DFT results

formula & symmetry & system & theory & remark & result \\
\hline
Ga$_{3}$Al$_{2}$BP$_{6}$ & P3m1 & at the lattice parameters of Ga$_{3}$Al$_{2}$BAs$_{6}$ & HSE & - & computed VBM–CBM gap 1.23 eV \\
In2SnSe5 & P1 & - & GGA-PBEsol & - & harmonic mean of the directional hole effective masses 0.328 m_e; polycrystalline shear modulus in the Voigt-Reuss-Hill approximation 9.88 GPa; Young's modulus (Voigt–Reuss–Hill average) 24.54 GPa; Poisson's ratio (Voigt–Reuss–Hill average) 0.242; longitudinal sound speed in the polycrystalline material 2.455 km s⁻¹ \\
AlBNP & P3m1 & ε = -3% along [1$\bar{1}$00], all other strain components zero & r²SCAN & - & energy difference ΔE with respect to the unstrained lattice 13.46 meV atom⁻¹; uniaxial stress σ (positive in tension) -12.55 GPa \\
Hg$_{6}$SSe$_{2}$Te$_{3}$ & Pm & - & MACE-MPA-0 (machine-learned potential) & - & lowest zone-center optical phonon frequency (negative if imaginary) 19.44 cm⁻¹ \\
La$_{3}$N$_{2}$Se & C2/m & - & HSE & - & average volume per atom 21.3 Å³/atom \\
HfTa2Pt2S10 & C2/m & -0.75% biaxial strain in the (100) plane & r²SCAN+D3(BJ) & - & lowest zone-center optical phonon frequency (negative if imaginary) 47.53 cm⁻¹ \\
WInO4 & P21/c & -3.6% uniaxial strain along [100] & SevenNet-0 (machine-learned potential) & - & energy difference ΔE with respect to the unstrained lattice 3.478 meV atom⁻¹; uniaxial stress σ (positive in tension) -2.624 GPa \\
Pb$_{3}$Sn$_{2}$S$_{2}$Se$_{3}$ & R3m & (11$\bar{2}$0) biaxial strain, ε = -0.5% & r²SCAN & doubtful: the gap is so narrow that the bands may be crossed or inverted & computed VBM–CBM gap 0.13 eV \\